Computed values

dissociation of adsorbed SiH₂Cl₂ into SiHCl₂* and H* on Si-terminated WSi₂(112) (tetragonal phase) bearing 4.0 N(CH₃)₂ per nm², cell cross-section 1.24 nm^2
functional: r²SCAN+rVV10//rev-vdW-DF2
remark: the same calculation in rev-vdW-DF2 missed its lab check on clean surfaces' barriers; the barrier may be too high, as the path starts above the reactants' lowest state
forward barrier Ea,fwd, referenced to the adsorbed reactant: 0.82 eV
Ea of the reverse step, with the products adsorbed apart as the reference: 1.48 eV
energy of the activated complex relative to the reactant in the gas phase: 0.44 eV

the gas-phase reaction Mo(MeCp)(CO)(NO) + Si(OH)(CH3)(OSiH3)2 → MoH(OSi(CH3)(OSiH3)2)(MeCp)(CO)(NO), second reactant: a molecular model of a silanol beside a methyl; surface modeled: a low-k organosilicate
functional: ωB97X-D3(BJ)
remark: the path may end in a higher isomer of the product
molar reaction entropy ΔrS at T = 298 K and p = 1 bar: -223.1 J/(mol K)
ZPE correction to ΔH_rxn: 0.3 kJ/mol

amorphous SiO2 with 2.1 OSiMe3 and 2.1 OH per nm², C atom (in C7H6O; bonded to H and 2 C; one of 5 alike) of reacted benzaldehyde (turned into C8H9O (with CH3 from the slab, on Si)), coverage 0.69 per nm²
functional: r²SCAN+rVV10
remark: one small patch, and a learned potential made the glass; the surface is metastable, as it has a lower form; other products may be lower
r(C-H): 1.08 angstrom
bonded C–C distance: 1.39 angstrom
z − z(top heavy atom of the adsorbate-free surface): 0.0 angstrom

Mo at the coincidence-site interface formed by Ru(0001) and WC-structure TaN(0001) with N termination, one solute per 1.01 nm² of interface, lattice-matched at 16:13 surface cells with a 13.9° twist, mismatch strain of 2.2% and 2.2% taken up by TaN
functional: r²SCAN
remark: not checked against measurements; an idealized interface, with no sites tried inside the TaN; the fracture surfaces are metastable
solute segregation energy to the free Ru fracture surface relative to a substitutional site in bulk Ru (negative if bound): -0.41 eV

P in place of Si at the coincident-lattice interface between the Si-terminated (111) face of CoSi₂ and the N-terminated (0001̄) face of wurtzite AlN, solute on an Si site, 2.5 Å from the interface, 1.10 nm²/solute, 9:13 matched surface cells, rotated 13.9°, AlN strained by 0.7%/0.7%
functional: r²SCAN
remark: not checked against measurements; an idealized interface, with no sites tried inside the AlN
solute segregation energy, referenced to a substitutional site in bulk CoSi₂ (negative values favour segregation): -0.04 eV

bare Ir(111) surface, C atom (bonded to H and 2 C, and to Ir of the surface; C-C 1.48 to 1.51 Å, C-surface Ir 2.10 Å; one of 2 alike) of intact adsorbed (1,3-cyclohexadiene)(methylcyclopentadienyl)iridium, θ = 0.98 nm⁻²
functional: RPBE ΔSCF on r²SCAN+rVV10 geometries
remark: not checked against measurements; partly dissociated, with a bond stretched by over 18%
core-level C 1s binding-energy shift (relative to C bonded to H, 2 C and Ir in gaseous Ir(MeCp)(chd), C-C 1.42 to 1.43 Å, C-Ir 2.27 Å, after adding the adsorbate-free surface's work function): -0.99 eV

amorphous In-Ga-Zn oxide (In:Ga:Zn = 3:1:1), In atom (bonded to 6 O; 2.60 Å from the defect) at interstitial H (charge +1; as a hydroxyl; nearest metals In at 2.6 Å, Ga at 2.7 Å, In at 2.7 Å, In at 2.9 Å and In at 3.0 Å)
functional: r²SCAN
remark: such values missed their lab check, which had only other elements; a learned potential made the glass
quadrupole coupling constant C_Q of ¹¹⁵In: -180 MHz
quadrupolar asymmetry parameter ηQ: 0.72

short-circuited Mo(110)/Hf₀.₅Zr₀.₅O₂(001)/Mo(110) capacitor with a polar Pca2_1 film, 8 cation planes thick, ordered alloy, bcc Mo strained to fit the film, abrupt single-domain model, polarization counted from cubic fluorite, with Zr in place of all the outermost cations at its top interface, at the bottom electrode
functional: TASK on r²SCAN+rVV10 geometries
remark: the same calculation in r2SCAN+rVV10 missed its lab check; includes any change in the interface's bonding
ΔΦB for electrons (P away from electrode − P toward electrode): 0.17 eV

cobalt on Al sites in the RuAl(110) / Ta-terminated WC-type TaN(0001) coincidence interface, one solute per 1.51 nm² of interface, lattice-matched at 6:10 surface cells with a 24.7° twist, mismatch strain of 1.6% and -0.5% taken up by TaN
functional: r²SCAN
remark: not checked against measurements; an idealized interface, with no sites tried inside the TaN
lowest segregation energy, referenced to a substitutional site in bulk RuAl (negative values favour segregation): -0.18 eV

gaseous SnH3(OiPr), name: trihydrido(isopropoxo)tin
functional: G0W0@ωB97X-D3(BJ)//ωB97X-D3(BJ)
IE of occupied level 1, numbered from the top with degenerate levels merged: 9.9 eV

amorphous InGaZnO₄ surface carrying 6.9 × 10¹⁴ OH/cm², band of the antisymmetric deformation of SiH3 bonded to O (mixed with the bend of OH bonded to Ga and In; the higher in wavenumber of 2 such; one mode per cell) at the reacting site after the step O-H* + SiH3(NiPr2) → O-SiH3* + HNiPr2, supercell cross-section 1.2 nm²
functional: rev-vdW-DF2
remark: not checked against measurements; one small patch, and a learned potential made the glass; the product may have lower forms
IR intensity per cell from the dynamic dipole normal to the surface: 0.0 km/mol

wurtzite zinc oxide, Tc-for-Zn substitution, charge +1, spin 2, about Cs symmetry, nucleus: Zn with 4 O at 1.93 to 2.03 Å, 2.99 Å from the atom with the most spin, mean of 2 alike
functional: DD-PBE0 on HSE06 geometries
eQV_zz/h (⁶⁷Zn): 21.9 MHz
integrated spin magnetization in the atom's Voronoi volume: 0.006 electrons

monoclinic ZrO2 (space group P21/c), Si on Zr's site next to Ti on Zr's site, charge +1, spin 1/2, about C1 symmetry, nucleus: Zr with 7 O at 2.04 to 2.27 Å, 2.24 Å from the atom with the most spin
functional: r²SCAN on HSE06 geometries
remark: a lower, rearranged state exists; the isotropic part is numerically unsure by about 3 MHz; the isotropic part lacks core polarization; in a test radical the isotropic part was over 25% off the all-electron value
⁹¹Zr isotropic hyperfine coupling constant: 5.65 MHz

ordered In₀.₅Al₀.₅P (space group P4̄m2), Ti interstitial defect (Tiᵢ), dopant-favourable growth limit, μ_Ti − μ_Ti(elemental) = -1.89 eV
functional: r²SCAN with HSE06 band edges
remark: a lower state may be missing; the defect may not keep this charge in a larger cell; not checked against measurements
E_form at the VBM (q = -2): 9.27 eV

rhombohedral lanthanum aluminate (space group R3̄c), Ru interstitial defect (Ruᵢ)
functional: G0W0@r²SCAN + r²SCAN relaxation energies
remark: a lower state may be missing; less sure for a partly filled d or f shell; r2SCAN misplaces the host's 4f levels; the host's gap may be too narrow; not converged with the cell's size; not checked against measurements
(0/+1) charge transition level above the VBM: 3.11 eV

antipolar orthorhombic (Pbca) ZrO2 with Y on 6.25% of the cation sites and V on 6.25% of the cation sites, stress-free, one quasi-random Zr28Y2V2O64 cell
functional: LDA
remark: not checked against measurements
pseudocubic short-axis length: 4.979 angstrom
bpc (apc ≤ bpc ≤ cpc): 5.027 angstrom
longest cell edge in the pseudocubic setting: 5.197 angstrom

m-hafnium oxide, complex formed by a La-for-Hf substitution and a S-for-O substitution (LaHf–SO), minimum-energy configuration at every charge state
functional: DD-r²SCAN
remark: not checked against measurements
P_min (q = -1, EF at VBM), lowest principal value of the elastic dipole tensor Pij (P > 0 for expansion): 10.5 eV
intermediate principal double-force moment of the defect (elastic dipole, positive = expansive), charge -1, Fermi level at the top of the valence band: 30.2 eV
most positive principal value of the elastic dipole tensor for charge state -1, Fermi level pinned at the VBM (positive for an expansive defect): 41.9 eV

GaN(10-10), with one NH2 on each top Ga and one H on each top N, reaction N-H* + AlMe3 → N-AlMe2* + CH4 (first ligand exchange), 0.99 nm² cell
functional: transition-state theory on rev-vdW-DF2//r²SCAN+rVV10
remark: r2SCAN+rVV10 missed its lab check on barriers
lg(k/s⁻¹) for passage over the barrier from the adsorbed state at 100 °C: -0.7
lg(k/s⁻¹) for passage over the barrier from the adsorbed state at 200 °C: 2.1
lg(k/s⁻¹) for passage over the barrier from the adsorbed state at 300 °C: 3.9
lg(k/s⁻¹) for passage over the barrier from the adsorbed state at 400 °C: 5.2

MoP (molybdenum phosphide) (space group P6̄m2), vacancy-mediated Ag diffusion, substitutional on the Mo site, paired with V_Mo
functional: r²SCAN
remark: this method missed its lab check; a structure wasn't relaxed in its final electronic state
diffusion activation energy at constant vacancy concentration: 3.62 eV

amorphous Ga₂O₃, Ga atom (neighbours O at 1.85, 1.88 and 1.88 Å; H at 1.66 Å; nearest metal Ga at 2.97 Å; 1.66 Å from the defect) at an O vacancy holding two H (charge 0; as two H on metals; the missing O was bonded to 3 Ga; nearest metals Ga at 1.8 Å, Ga at 1.9 Å, Ga at 2.0 Å, Ga at 2.8 Å and Ga at 3.2 Å)
functional: LAK on r²SCAN geometries
remark: such values missed their lab check; a learned potential made the glass
gallium-71 quadrupolar coupling C_Q: -13.8 MHz
quadrupolar asymmetry parameter ηQ: 0.61

α-Ga2O3 (R-3c) with Ti on 3.12% of the Ga sites (1.3×10²¹ cm⁻³), periodic array of neutral dopants, at the undoped r2SCAN lattice, site symmetry 1, no spin-orbit coupling
functional: TASK on r²SCAN geometries
remark: not checked against measurements; another form is close in energy, and other methods may prefer it
average energy above EV of the second-lowest minority-spin Ti d-derived level in the CB: 7.16 eV
lower edge of the second-lowest minority-spin Ti d band in the conduction band relative to the VBM: 7.09 eV
upper limit of the second-lowest minority-spin titanium d level inside the conduction band, above the VBM: 7.20 eV
titanium (Ti) d level filling, second-lowest minority-spin level in the conduction band: 0.0 %
share of the second-lowest minority-spin Ti d level in the conduction band residing on Ti: 76 %

HfB₂ (hafnium diboride) (space group P6/mmm), W solute, Δμi ≤ 0 and vacancy E_f ≥ 0 as the only bounds on the rich limits, no limits from other compounds
functional: r²SCAN
remark: not checked against measurements; may not be converged with the cell's size; this route is in doubt
Hf-rich equilibrium activation enthalpy of interstitial diffusion, with its most stable site as the zero of energy: 13.22 eV
B-rich equilibrium activation enthalpy of interstitial diffusion, with its most stable site as the zero of energy: 16.43 eV

pristine CoSi₂(111) terminated by a complete Si–Co–Si triple layer, I atom (bonded to Si and Co of the surface; one of 2 alike) of reacted SiI4 (split into I2Si (on Co and Si) and 2 × I (on Co and Si)), θ = 0.91 nm⁻²
functional: PBEsol ΔSCF on r²SCAN+rVV10 geometries
remark: its lab check passed, but had no case like this; other products may be lower
BE(I 3d5/2) relative to the Fermi edge with single-line experimental calibration: 619.59 eV

Rh (rhodium) (space group Fm3̄m), (111) cleavage with O occupying interstitial sites on the fracture plane, 1 O per 4 primitive in-plane unit cells (planar density 4.0 × 10¹⁴ cm⁻²), electrically neutral cell, fracture plane between layers initially 2.19 Å apart
functional: RPBE on rescaled r²SCAN geometries
remark: not checked against measurements; may be of another magnetic state
change in the work of rigid separation from the pure host value, per oxygen atom: -2.38 eV
critical stress σc for rigid cleavage, estimated at the r²SCAN peak-stress opening: 21.5 GPa
relative change in maximum cleavage stress with respect to the pristine crystal, estimated at the separation where the r²SCAN traction peaks: -27.7 %